Calculated properties

1. L11 PtPd (space group R-3m, #166), neutral Pd antisite on the Pt site, Pd-rich limit, 32-atom supercell: DFT (PBEsol) E_f 0.01 eV
2. Hf2ZrSnO8 (space group Pmmm), La substituting for Hf (site 1 of 2), 1 in 4: r2SCAN meta-GGA unit cell dimension a 3.315 Å, unit-cell edge length b 6.882 Å, unit-cell parameter c 6.876 Å, average of the 6 shortest interatomic distances from the doping site 2.310 Å, relative change in volume per atom 4.810 %
3. BST 50/50 (space group Cm, #8), Sn incorporated on the Ti sublattice (site 1 of 2), on 1 of 6 sublattice sites: AM05 (remark: doubtful: it includes the strain energy of another functional's geometry) energy of substitution 5.37 eV
4. Ba2CaIrO6 (space group Fm-3m), Ru substituting for Ir, 1 in 4: PET-OMat-S (machine-learned potential) (remark: not the ground state) energy of substitution -0.70 eV
5. W2CTa (space group R-3m, #166), Al incorporated on the Ta sublattice, on 1 of 7 sublattice sites: SevenNet-l3i5 (machine-learned potential) energy of substitution 0.08 eV
6. Hg3SeTe2 (space group I-4m2, #119), (100) surface, d_slab = 9.0 Å: r2SCAN meta-GGA computed minimum direct band gap 0.793 eV
7. WMoO6 (space group Pmn21), sheet, 2 layers: HSE06@PBE VBM depth below vacuum 9.95 eV
8. 3C-carborundum, (110) surface, film thickness: 6.2 Å, termination: H: DFT-LDA electron affinity (EA) 2.87 eV
9. CdIn2, (001) film, about 8 Å thick ({111} on the underlying cubic axes): WC work function Φ 4.10 eV
10. rutile VO2 (space group P42/mnm), (001) surface, 5.7 Å film: DFT (PBE) work function Φ 4.90 eV [measured: VO2 (P21/c): work function = 4.81 eV]
11. Cd4S3Se (space group P3m1, #156), As incorporated on the S sublattice (site 3 of 3), on 1 of 12 sublattice sites: DFT (PBEsol) (remark: doubtful: the moment doesn't fit the electron count, so bands are partly filled on this k-mesh) computed largest energy gap near the Fermi level 0.487 eV, computed energy of the lowest unoccupied state relative to the highest occupied state 0.000 eV
12. L11 NiCu, (11-20) surface, d_slab = 7.4 Å: DFT (PBEsol) surface energy γ 2.37 J/m²
13. CaCoNiAs2 (space group I-4m2, #119), (100) surface, d_slab = 4.0 Å: MACE-MPA-0 (machine-learned potential) surface energy γ 0.82 J/m²
14. L21 Co2MnGa: DFT (PBEsol) unit cell dimension a 5.633 Å, ρ 9.011 g/cc, average nearest-neighbor distance 2.439 Å, minimum interatomic distance 2.439 Å [measured: a = 5.77 Å (L21, 298 K)]
15. NaAgCl2 (space group P4/mmm), (110) surface, 5.5 Å film: DFT (PBEsol) VBM depth below vacuum 5.37 eV
16. ZnSnBr6 (space group R3): PBE+D3(BJ) (remark: without LO-TO splitting) highest phonon wavenumber at q = 0 (without LO–TO splitting) 216 cm^-1
17. Cd2HgZn2S5 (space group R3m, #160), neutral S monovacancy (next to 3 Cd and 1 Zn), calculated in a cell of 30 atoms: r2SCAN meta-GGA computed largest energy gap near the Fermi level 1.181 eV, computed energy of the lowest unoccupied state relative to the highest occupied state 1.181 eV
18. PbGeCSi (space group P3m1, #156): DFT-LDA min. optical phonon freq. at Γ (imag. as negative) 70.30 cm^-1
19. Sb4SeTe5 (space group P-1, #2): r2SCAN+D3(BJ) unit cell dimension a 4.235 Å, unit-cell edge length b 7.329 Å, unit-cell parameter c 10.54 Å
20. α-alane (aluminum trihydride), (11-20) surface, d_slab = 6.7 Å: HSE06@PBE VBM depth below vacuum 7.20 eV
21. Mg6Sb3As (space group R-3m, #166): DFT (PBEsol) atomic volume 27.3 A^3/atom
22. aluminium antimonide (space group R-3m, #166), two-dimensional structure, thickness of 2 layers: DFT-LDA mean density of states in a window of roughly ±0.2 eV centred on E_F 0.499 states/eV per atom
23. silicon(IV) selenide (space group C2/c, #15), P incorporated on the Se sublattice, on 1 of 24 sublattice sites: r2SCAN+D3(BJ) unit cell dimension a 11.32 Å, unit-cell edge length b 5.894 Å, unit-cell parameter c 5.832 Å, average of the 2 shortest interatomic distances from the doping site 2.232 Å, relative change in volume per atom -0.608 %
24. FeCo2Pt (space group C2/m): DFT-LDA atomic volume 11.6 A^3/atom
25. Ruddlesden-Popper barium orthoplumbate, (001) surface, d_slab = 19.9 Å: DFT (PBEsol) surface energy γ 0.59 J/m²
26. In3AsSb2 (space group Imm2, #44), (010) surface, d_slab = 6.8 Å: PBE+D4 electron affinity (EA) 4.45 eV
27. C15 NaPt2 (space group Fd-3m), neutral Pt vacancy, 24-atom cell: r2SCAN meta-GGA (remark: doubtful) mean density of states in a window of roughly ±0.4 eV centred on E_F 0.408 states/eV per atom
28. Pt2Ni2GeSi3 (space group Pm), neutral Si vacancy (next to 4 Ni and 1 Pt), 32-atom cell, from the pure elements: r2SCAN meta-GGA (remark: doubtful: it includes the strain energy of another functional's geometry) E_f 1.12 eV
29. TaNbAsP (space group Imm2, #44): DFT (PBE) computed bandgap energy 0.00 eV
30. WSnO4 (space group Cmmm, #65), (100) surface, d_slab = 6.8 Å: RPBE work function Φ 4.79 eV
31. HfGeSi4N8 (space group Pm, #6): GFN1-xTB (tight binding) θ_D from elastic constants 433.8 K
32. In2PBr (space group Pmn21, #31), (100) surface, d_slab = 4.1 Å: HSE06@PBE computed bandgap energy 1.37 eV